{"compound": "Cl5F3GeNb", "space_group": "P-1", "method": "DD-r²SCANH with spin-orbit coupling", "offset of the lowest direct gap above the band gap computed with DD-r²SCANH [eV]": 0.06}
{"compound": "AlIrOsSi3", "space_group": "Aea2", "method": "DD-r²SCANH with spin-orbit coupling", "offset of the lowest direct gap above the band gap computed with DD-r²SCANH [eV]": 0.22}